When CuBe (Pm-3m) (in shear on (110) along [1-11], other stresses relaxed) is calculated with r2SCAN (remark: the structure may change to another form before the highest stress), the true (Cauchy) shear stress when sheared by 20.1% is 5.17 GPa, the true (Cauchy) shear stress when sheared by 21% is 5.13 GPa, the true (Cauchy) shear stress when sheared by 24.5% is 5.28 GPa, the true (Cauchy) shear stress when sheared by 26.2% is 5.49 GPa and the true (Cauchy) shear stress when sheared by 28% is 5.34 GPa. When the aqueous conversion of [Ce(C7H4O3)(H2O)6]⁺ (square antiprismatic, doublet, ligand bound by 1 carboxyl O and 1 phenolic O) to [Ce(C7H4O3)(H2O)5]⁺ (capped trigonal prismatic, doublet, ligand bound by 1 carboxyl O and 1 phenolic O) (balanced by liquid water; ligand, in any protonation state: salicylate) is calculated with ωB97M-V/SMD//B3LYP-D4 with no outer waters (remark: not checked against measurements), the standard Gibbs energy change at 25 °C is -0.2 kJ mol⁻¹. When C14 YOs2 (P63/mmc) is calculated with r2SCAN (remark: not checked against measurements; the lattice has imaginary phonons at 295 K in one or more functionals), the Fermi surface area (both spin channels included) is 29.1 Å⁻², the average Fermi velocity is 3.53 ×10⁵ m/s and the N(EF) is 1.07 states/(eV atom). When a Sc-for-Hf substitution adjacent to a F-for-O substitution in monoclinic HfO2 (charge -1, spin 1/2, on the O site with 3 Hf at a mean 2.08 Å, about C1 symmetry, nucleus: Hf with 7 O at 2.07 to 2.24 Å, 3.22 Å from the atom with the most spin) is calculated with PBEsol on HSE06 geometries (remark: hardly checked against measurements for such a metal; the orbital term is left out, and may be large; the isotropic part lacks core polarization), the ¹⁷⁷Hf isotropic hyperfine parameter a_iso is -10.4 MHz and the ¹⁷⁷Hf dipolar HFC A_dip (A∥ = A_iso + 2A_dip) is 5.28 MHz. When a surface O atom (bonded to 5 La; 3.3 Å below the adsorbate-free surface's top heavy atom) beside reacted F2 (split into 2 × F (on La)) on hydroxylated h-La2O3(0001) with 10.0 OH nm⁻² (coverage 0.83 per nm²) is calculated with r2SCAN on r2SCAN+rVV10 geometries (remark: one of several forms of this termination; the surface is metastable, as it has a lower form; other products may be lower; a little less sure, as it converged slowly), the Bader charge of O with the core hole (hole charge included) is -0.85 e. We ran ωB97M-V//r2SCAN+rVV10 on the reaction ZrCl3* + F* → Zr vacancy + ZrFCl3(g) at a top Zr atom (originally bonded to 6 F; already out on the surface, 6.4 Å from its lattice site) on F-terminated m-ZrO2(-111) (18.0 F nm⁻²) (in a rebuilt form of the surface, 1.33 nm² cell) (remark: not checked against measurements; the surface has many rebuilt forms, and lower ones may exist; the surface is metastable, as it has a lower form) and found that its energy cost of releasing the etch product from the surface into the gas phase is 2.43 eV. When a free-standing (101) film of 6 cation layers cut from tetragonal (P42/nmc) ZrO2 (indexed on a 3.6 × 3.6 × 5.2 Å cell, bare, doped with 1 Sn for Zr per 45 Å² cell, dopants in the second cation layer) is calculated with r2SCAN+rVV10 (remark: not checked against measurements), the solution energy (taking up rutile SnO2 and giving off monoclinic ZrO2) is 0.414 eV per Sn and the change in vacuum-level offset upon doping (face nearer the dopants minus far face) is 0.02 eV. We ran rev-vdW-DF2 on the band of the C-C stretch of CH bonded to two C and Hf (mixed with the bend of CH bonded to two C and Hf; C-C stretch of CH3 bonded to C; the 3rd highest in wavenumber of 3 such; 2 modes per cell) at the reacting site after the step O-H* + Hf(MeCp)2Me(OMe) → O-Hf(MeCp)2Me* + MeOH on α-cristobalite SiO2(101) surface with 4.9 single silanol groups per nm² (1.6 nm² cell) (remark: such values missed their lab check in r2SCAN+rVV10; the product may have lower forms) and found that its intensity-weighted centroid of the harmonic frequencies is 1244 cm⁻¹.